{"compound": "La₂Co₂In", "space_group": "Immm", "method": "r2SCAN", "largest sphere-integrated spin magnetic moment [μ_B]": 1.49}
{"compound": "Mg2Pd4GaSn", "space_group": "R-3m", "method": "r2SCAN", "CIE L*": 79, "CIELAB a*": 10, "b* (CIELAB color)": 41, "metric chroma C*ab": 42}